{"formula": "hexagonal TaCu3Al2", "sg": "P63/mmc, hexagonal", "xc": "r2SCAN", "density [g/cm³]": 8.659, "mean distance to the nearest neighbour [Å]": 2.494, "lattice constant a [Å]": 4.114, "lattice constant c [Å]": 11.14, "mean distance from the Ta site to its 14 nearest neighbours [Å]": 2.799}
{"formula": "monoclinic AlVNb2O8", "sg": "Cm, monoclinic", "case": "↑↓↑↓ spin stacking of (001) planes", "xc": "r2SCAN", "density [g/cm³]": 4.421, "mean distance to the nearest neighbour [Å]": 1.879}
{"formula": "orthorhombic tungsten telluride", "sg": "Cmce, orthorhombic", "xc": "r²SCAN+rVV10", "density [g/cm³]": 9.360, "mean distance to the nearest neighbour [Å]": 2.735, "lattice constant a [Å]": 3.532, "lattice constant b [Å]": 6.086, "lattice constant c [Å]": 14.49, "mean distance from the W site to its 6 nearest neighbours [Å]": 2.736, "lab value": "WTe2 (Pmn21): density = 9.43 g/cm³"}
{"formula": "trigonal CsHgInF6", "sg": "P312, trigonal", "xc": "HSE06", "density [g/cm³]": 4.740, "mean distance to the nearest neighbour [Å]": 2.224, "lattice constant a [Å]": 6.015, "lattice constant c [Å]": 6.286, "mean distance from the In site to its 6 nearest neighbours [Å]": 2.093}
{"formula": "tetragonal Na2LaReN4", "sg": "I-4, tetragonal", "xc": "r2SCAN", "density [g/cm³]": 5.067, "mean distance to the nearest neighbour [Å]": 2.053, "lattice constant a [Å]": 5.375, "lattice constant c [Å]": 9.691, "mean distance from the Na site to its 4 nearest neighbours [Å]": 2.458}
{"formula": "TiSi4C5", "sg": "R3m", "xc": "r2SCAN", "density [g/cm³]": 3.362, "mean distance to the nearest neighbour [Å]": 1.899, "lattice constant a [Å]": 3.125, "lattice constant c [Å]": 38.58, "mean distance from the Ti site to its 4 nearest neighbours [Å]": 1.997}
{"formula": "TlLuTe2", "sg": "P63/mmc", "xc": "HSE06", "density [g/cm³]": 7.737, "mean distance to the nearest neighbour [Å]": 3.158, "lattice constant a [Å]": 4.368, "lattice constant c [Å]": 16.48, "mean distance from the Tl site to its 6 nearest neighbours [Å]": 3.487, "lab value": "TlLuTe2 (α-NaFeO2 type, R-3m): density = 7.73 g/cm³ (X-ray density)"}
{"formula": "monoclinic Ti2V4MoWC4", "sg": "Cm, monoclinic", "xc": "r2SCAN", "density [g/cm³]": 7.421, "mean distance to the nearest neighbour [Å]": 2.044, "lattice constant a [Å]": 9.319, "lattice constant b [Å]": 5.922, "lattice constant c [Å]": 6.891, "β of the conventional cell [°]": 132.4}
{"formula": "cubic Fe8Co4SnGe3", "sg": "P-43m, cubic", "xc": "r2SCAN", "density [g/cm³]": 8.833, "mean distance to the nearest neighbour [Å]": 2.464, "lattice constant a [Å]": 5.765, "mean distance from the Sn site to its 8 nearest neighbours [Å]": 2.561}
{"formula": "monoclinic Sr2ZrPbO6", "sg": "P21/c, monoclinic", "xc": "r2SCAN", "density [g/cm³]": 6.606, "mean distance to the nearest neighbour [Å]": 2.187, "lattice constant a [Å]": 5.837, "lattice constant b [Å]": 5.919, "lattice constant c [Å]": 10.14, "β of the conventional cell [°]": 125.1}
{"formula": "Pt5Ru2Al7", "sg": "Cmmm", "xc": "r2SCAN", "density [g/cm³]": 11.63, "mean distance to the nearest neighbour [Å]": 2.615, "lattice constant a [Å]": 4.103, "lattice constant b [Å]": 28.77, "lattice constant c [Å]": 3.304, "mean distance from the Ru site to its 12 nearest neighbours [Å]": 2.716}
{"formula": "BaSrCuAsO", "sg": "P-1", "xc": "HSE06", "density [g/cm³]": 5.470, "mean distance to the nearest neighbour [Å]": 2.337, "lattice constant a [Å]": 7.976, "lattice constant b [Å]": 7.987, "lattice constant c [Å]": 9.153}
{"formula": "AuCrS2", "sg": "P2/c", "xc": "PBEsol", "remark": "not the ground state", "density [g/cm³]": 7.256, "mean distance to the nearest neighbour [Å]": 2.321, "lattice constant a [Å]": 6.911, "lattice constant b [Å]": 3.482, "lattice constant c [Å]": 6.028, "β of the conventional cell [°]": 98.94}
{"formula": "monoclinic Sr2Mg2SiSn", "sg": "P21/m, monoclinic", "xc": "r2SCAN", "density [g/cm³]": 3.656, "mean distance to the nearest neighbour [Å]": 3.019, "lattice constant a [Å]": 9.056, "lattice constant b [Å]": 4.653, "lattice constant c [Å]": 9.058, "β of the conventional cell [°]": 118.1}
{"formula": "orthorhombic Sc6Zn5In", "sg": "Cmmm, orthorhombic", "xc": "r2SCAN", "density [g/cm³]": 5.126, "mean distance to the nearest neighbour [Å]": 2.875, "lattice constant a [Å]": 4.766, "lattice constant b [Å]": 14.31, "lattice constant c [Å]": 6.758, "mean distance from the In site to its 14 nearest neighbours [Å]": 3.153}
{"formula": "orthorhombic MgZnSe2", "sg": "Pmn21, orthorhombic", "xc": "HSE06", "density [g/cm³]": 4.168, "mean distance to the nearest neighbour [Å]": 2.492}